Simulation summary

Task: estimate the r²SCANh result for rutile TiO2 (space group P42/mnm).
Answer: calculated largest energy gap near the Fermi level 3.028 eV and calculated energy separation between the highest filled and lowest empty states 3.028 eV
As measured, TiO2 (P42/mnm) has a band gap of 3.03 eV (rutile, bulk).

Q: What does r2SCAN meta-GGA give for a nanosheet of Ga3Te2S?
A: The ionisation energy is 5.5 eV.

Q: What does DFT (PBE) give for Pb2O3 (space group P21/c)?
A: The minimum nearest-neighbour distance is 2.146 Å.

Q: What does PBE+D3(BJ) give for a nanosheet of 1T-TiSe2 (1-layer)?
A: The WF is 5.3 eV.

Q: What does DFT-LDA give for a neutral V-on-Mn antisite in VMn (space group Pm-3m) (32-atom cell)?
A: The average outward relaxation of the first-neighbor shell around the defect is 0.017 Å and the maximum atomic displacement in the host lattice is 0.017 Å.

Q: What does DFT (PBE) give for a (10-10)-oriented surface of rhombohedral NiMgO2 (space group R-3m) (film 5.2 angstroms in thickness)?
A: The surface formation energy is 1.6 J/m².

Q: What does PW91 give for the (010) surface of TaNbP4 (space group Cm) (8.1 Å film)?
A: The calculated bandgap is 0.0 eV.

Q: What does DFT (PBEsol) give for a P atom occupying an O lattice site (P_O) (6-fold site) in A-type La2O3 (biaxial ε∥ = +1.5% on (0001), doping level 1/18)?
A: The substitution energy is 5.6 eV.

Task: estimate the DFT-LDA result for a neutral missing S atom (v_S) in hexagonal ZrSSe (space group P-6m2) (24-atom supercell).
Answer: electronic DOS in a window of about ±0.4 eV centered on the Fermi energy 0.310 states/eV per atom

Q: What does PET-MAD-S 1.6 (machine-learned potential) give for a (010)-oriented surface of orthorhombic Fe2SiP (space group Pmc21) (film 11.8 angstroms in thickness)?
A: The surface formation energy is 3.6 J/m².

Q: What does WC give for a Ge atom occupying a P lattice site (Ge_P) (next to 4 In) in trigonal GaIn2P3 (space group P3m1) (8.33% Ge doping)?
A: The calculated energy separation between the highest filled and lowest empty states is 0.000 eV.

Task: estimate the DFT (PBE) result for rhombohedral Ni2TiSrSb2 (space group R3m).
Answer: E_form -0.6 eV/atom

Q: What does PBE+D3(BJ) give for monoclinic InBi2SbTe6 (space group Cm)?
A: The average bond length from Sb to its 6 closest atoms is 3.116 Å and the average bond length from In to its 6 closest atoms is 3.040 Å.

Task: estimate the r²SCAN+D3(BJ) result for a (110)-oriented surface of CsCl-type PbLi (film 12.4 angstroms in thickness) (remark: doubtful: the k-mesh, or the interpolation on it, may be too coarse).
Answer: electronic DOS in a window of about ±0.2 eV centered on the Fermi energy 0.247 states/eV per atom

Q: What does r²SCAN+rVV10 give for a nanosheet of monoclinic TaHf2S2Se4 (space group Cm) (2-layer)?
A: The calculated bandgap is 0.0 eV.

Task: estimate the DFT-LDA result for MgIn2S4 (space group I41/amd).
Answer: calculated largest energy gap near the Fermi level 1.642 eV and calculated energy separation between the highest filled and lowest empty states 1.642 eV

Q: What does HSE06 hybrid DFT give for a sheet of Cu2WS2Se2 (space group Cmm2) (1 layer)?
A: The calculated Eg (direct) is 2.585 eV.

Task: estimate the PET-OMAD-S (machine-learned potential) result for the (010) surface of WMo2AlN4 (space group Cm) (6.2 Å film).
Answer: surface formation energy 1.4 J/m²

Q: What does r2SCAN meta-GGA give for tetragonal Ru5W4Ti (space group P4/mmm)?
A: The length of lattice vector a is 2.869 Å and the lattice parameter c is 17.89 Å.

Task: estimate the DFT (PBE) result for a (010)-oriented surface of orthorhombic ordered Sn0.25Si0.75 (space group Fmm2) (9.7 Å thick hydrogen-passivated film).
Answer: calculated Eg (direct) 0.969 eV

Q: What does PET-OMat-S (machine-learned potential) give for a (001)-oriented surface of cubic CuS2 (space group Pa-3) (film 8.6 angstroms in thickness)?
A: The surface formation energy is 0.1 J/m².

Q: What does DFT-LDA give for Ta2PdS6 (space group C2/m)?
A: The electronic DOS in a window of about ±0.2 eV centered on the Fermi energy is 0.145 states/eV per atom.

Task: estimate the DFT-LDA result for a P atom occupying a C lattice site (P_C) in hexagonal Sc2Sr2CAs2 (space group P-6m2) (substitution level 1/4) (remark: doubtful: it includes the strain energy of another functional's geometry).
Answer: substitution energy -3.3 eV

Task: estimate the r2SCAN meta-GGA result for a (100)-oriented surface of γ-P3N5 (film 6.5 angstroms in thickness).
Answer: mean nearest-neighbour distance 1.620 Å, film thickness measured between the outermost atomic centers 5.512 Å and minimum nearest-neighbour distance 1.537 Å